Simulation summary

| crystal | symmetry | system | theory | remark | bulk modulus K [GPa] | measured |
|---|---|---|---|---|---|---|
| Ga7Pd2Y3 | R-3m | - | MACE-MPA-0 (machine-learned potential) | - | 79 | - |
| 9R-ZnS | R3m | - | PET-OMat-S (machine-learned potential) | - | 72 | ZnS (zincblende, F-43m): bulk modulus 77.6 GPa |
| Ir2Nb3Ti3 | Pmm2 | - | r2SCAN meta-GGA | - | 208 | - |
| Ga2Zn2YSr | P-3m1 | - | SevenNet-l3i5 (machine-learned potential) | - | 49 | - |
| GaAl4N5 | I-4m2 | - | PET-OMAD-S+D3(BJ) (machine-learned potential) | - | 199 | - |
| RuSrTeO6 | P312 | - | SevenNet-l3i5 (machine-learned potential) | - | 87 | - |
| Sn2MgSb2 | R-3m | - | PET-MAD-S 1.6 (machine-learned potential) | - | 42 | - |
| AlCu3Ti | Cmcm | - | MACE-MPA-0 (machine-learned potential) | - | 137 | - |
| SrS | Pm-3m | at 1.5 GPa | AFQMC | - | 66 | SrS (Fm-3m) at ambient pressure: bulk modulus 58 GPa |
| AlCo2Sc2 | Immm | - | PET-OMat-S (machine-learned potential) | - | 114 | - |
| Ge5Si3C6 | Cm | - | PET-OMat-S (machine-learned potential) | - | 146 | - |
| MoTaN2 | P-6m2 | - | PET-OMat-S (machine-learned potential) | - | 353 | - |
| PtCs2TeO6 | P-3m1 | - | GGA-PBEsol | - | 35 | - |
| Ru2MoW | P4/mmm | - | r2SCAN meta-GGA | - | 312 | - |
| Al4InP4As | Imm2 | - | r2SCAN meta-GGA | - | 84 | - |
| Mn4Ta2GeSi | P4/mmm | - | HSE06 hybrid DFT | doubtful: it relaxed to a cell whose proportions differ from the given one's by over 8% | 110 | - |